Compound; Space group; Case; Functional; Remark; Result
L12 Pt3In; Pm-3m; -; HISS+SOC; -; lowest optical phonon frequency at Γ (imaginary shown as negative) 115.4 1/cm
zinc oxide; P3m1, #156; -; r²SCAN; -; lowest optical phonon frequency at Γ (imaginary shown as negative) 38.05 1/cm
RuTa2Zr2; I4/mmm, #139; -; r²SCAN; doubtful: it relaxed to a cell whose proportions differ from the given one's by over 8%; lowest optical phonon frequency at Γ (imaginary shown as negative) 74.41 1/cm
Hg2S3Se3Zn4; P3m1, #156; -; Stillinger-Weber (force field); -; lowest optical phonon frequency at Γ (imaginary shown as negative) 32.27 1/cm
hexagonal Ni3Sn; -; -1.2% uniaxial deformation along [1-100]; r²SCAN; -; lowest optical phonon frequency at Γ (imaginary shown as negative) 103.5 1/cm
Sr2Co3O5; Immm; -; PBEsol; -; lowest optical phonon frequency at Γ (imaginary shown as negative) 57.69 1/cm
GaNbOsSr; F-43m, #216; -; HSE06; -; lowest optical phonon frequency at Γ (imaginary shown as negative) 122.8 1/cm
SSn3Te2; Cm, #8; -; PBEsol; -; lowest optical phonon frequency at Γ (imaginary shown as negative) 24.85 1/cm
HfSe3; P21/m; -1% biaxial strain in the (001) plane; r2SCAN+D3(BJ); -; lowest optical phonon frequency at Γ (imaginary shown as negative) 48.62 1/cm
Cs4Li2Na2Se3Te; Fmm2, #42; -; HSE06; -; lowest optical phonon frequency at Γ (imaginary shown as negative) 32.07 1/cm
Cs2AsCl5; I4mm; -; PBEsol; -; "lowest optical phonon frequency at Γ (imaginary shown as negative) 35.48 1/cm; ε∞ (isotropic average) 2.996; n_avg (long-wavelength limit, mean over directions) 1.731; linear birefringence (e-ray index minus o-ray index) -0.138"
AlNiCu; Imma; -; PET-OMat-S (machine-learned potential); -; lowest optical phonon frequency at Γ (imaginary shown as negative) -80.40 1/cm
Al4BP5; R3m; -; PET-OMAD-S (machine-learned potential); -; lowest optical phonon frequency at Γ (imaginary shown as negative) 70.51 1/cm
MgPd3Sc2; P4/mmm, #123; under 10 GPa; PBEsol; -; lowest optical phonon frequency at Γ (imaginary shown as negative) 95.73 1/cm
EuC2; I4/mmm; +1% biaxial strain in the (001) plane; PBEsol; -; lowest optical phonon frequency at Γ (imaginary shown as negative) 232.7 1/cm
YNi2Si2; I4/mmm; -1% biaxial strain in the (110) plane; r²SCAN; -; lowest optical phonon frequency at Γ (imaginary shown as negative) 133.0 1/cm